Calculated properties

r²SCAN gives the intrinsic stacking fault (ISF) on (111) in InP (F-43m, cubic) (2% in-plane biaxial tension (strain)) (remark: not checked against measurements) a fault energy per unit area of 27.2 mJ/m². r²SCAN predicts that the extrinsic stacking fault (ESF) on (0001) in Ru (P6_3/mmc, hexagonal) (remark: not checked against measurements) has a fault energy per unit area of 1028 mJ/m² and an unrelaxed fault energy of 1139 mJ/m². r²SCAN gives the intrinsic stacking fault on (111) in GaAs (F-43m) (with 10×10²⁰ free holes per cm³) (remark: not checked against measurements) a fault energy per unit area of 50.5 mJ/m². r²SCAN gives the inversion domain boundary of the type IDB* on (10-10) in CdS (P63mc) (after sliding sideways from the ideal structure, under 2% compressive biaxial strain in the plane) (remark: not checked against measurements) a fault energy per unit area of 119 mJ/m². r²SCAN gives the inversion boundary (IDB* model) with (10-10) boundary plane in InAs (P6_3mc, hexagonal) (remark: not checked against measurements) a fault energy per unit area of 152 mJ/m². PBEsol on r2SCAN geometries gives the antiphase boundary on (110) in GaSb (F-43m) (with 2×10²⁰ free electrons per cm³) (remark: not checked against measurements) a fault energy per unit area of 170 mJ/m². PBEsol on r2SCAN geometries predicts that the I2 stacking fault on (0001) in a random wurtzite Al0.5In0.5N alloy (segregation-free) (remark: the same calculation in r2SCAN missed its lab check; one plane may not have kept its fault) has a stacking fault energy of 76.1 mJ/m². PBEsol on r2SCAN geometries gives the intrinsic stacking fault on (111) in ZnTe (F-43m) (with 2×10²⁰ free electrons per cm³) (remark: not checked against measurements) a fault energy per unit area of 22.2 mJ/m². PBEsol on r2SCAN geometries predicts that the (111) coherent twin boundary in Al (Fm-3m, cubic) (3% out-of-plane compression, with work against the resulting constant stress counted in the energy) (remark: not checked against measurements) has a fault energy per unit area of 67.8 mJ/m². r²SCAN gives the intrinsic stacking fault on (111) in AlSb (F-43m) a fault energy per unit area of 29.4 mJ/m² and an unrelaxed fault energy of 30.3 mJ/m². LDA on r2SCAN geometries gives the antiphase boundary with (110) as its boundary plane in SiC (F-43m, cubic) (laterally shifted from the ideal geometry, 3% out-of-plane tension, constant-stress work term included) (remark: not checked against measurements) a fault energy per unit area of 1942 mJ/m². LDA on r2SCAN geometries predicts that the inclusion of four hexagonally stacked layers on (111) in Pt (Fm-3m) (both faces together) (remark: not checked against measurements) has a fault energy per unit area of 713 mJ/m². LDA on r2SCAN geometries predicts that the extrinsic stacking fault on (111) in Ag (Fm-3m) (remark: not checked against measurements) has a fault energy per unit area of 29.7 mJ/m². HSE06 on r2SCAN geometries predicts that the antiphase boundary with (110) as its boundary plane in ZnS (F-43m, cubic) (with lateral offset from the ideal structure, compressive in-plane strain of 2% along both axes) (remark: not checked against measurements) has a fault energy per unit area of 2700 mJ/m². r²SCAN gives the I2 stacking fault on (0001) in a random wurtzite Al0.833Sc0.167N alloy (segregation-free) (remark: this method missed its lab check) a stacking fault energy of 333 mJ/m². r²SCAN gives the I2 stacking fault on (0001) in a random hcp Ru0.833Rh0.167 alloy (without segregation) (remark: this method missed its lab check) a stacking fault energy of 518 mJ/m². LDA on r2SCAN geometries predicts that the intrinsic stacking fault (ISF) on (111) in Ge (Fd-3m, cubic) (stretched by 3% perpendicular to the plane, with the work term for that constant stress included) (remark: not checked against measurements) has a fault energy per unit area of 62.5 mJ/m². r²SCAN gives the superlattice extrinsic stacking fault on (111) in Al3Sc (Pm-3m) (with a shift of 1/3[-1-12] on each of two neighbouring planes) (remark: this method missed its lab check) a fault energy per unit area of 141 mJ/m². r²SCAN gives the antiphase boundary with (110) as its boundary plane in GaP (F-43m, cubic) (with lateral offset from the ideal structure, compressive in-plane strain of 2% along both axes) (remark: not checked against measurements) a fault energy per unit area of 608 mJ/m². HSE06 on r2SCAN geometries gives the intrinsic stacking fault (ISF) on (111) in AlAs (F-43m, cubic) (p-type, carrier concentration 10×10²⁰ cm⁻³) (remark: not checked against measurements; the cell has little or no gap) a fault energy per unit area of 18.3 mJ/m². r²SCAN gives the (111) coherent twin boundary in Au (Fm-3m, cubic) (stretched by 3% perpendicular to the plane, with the work term for that constant stress included) (remark: not checked against measurements) a fault energy per unit area of 6.7 mJ/m². RPBE on r2SCAN geometries predicts that the extrinsic stacking fault on (111) in Pd (Fm-3m) (remark: not checked against measurements) has a fault energy per unit area of 126 mJ/m². LDA on r2SCAN geometries predicts that the antiphase boundary with (110) as its boundary plane in AlP (F-43m, cubic) (translated along the interface relative to the ideal geometry) (remark: not checked against measurements) has a fault energy per unit area of 1039 mJ/m². r²SCAN predicts that the inversion domain boundary of the type IDB* on (10-10) in AlN (P63mc) (with 2×10²⁰ free holes per cm³) (remark: not checked against measurements) has a fault energy per unit area of 242 mJ/m².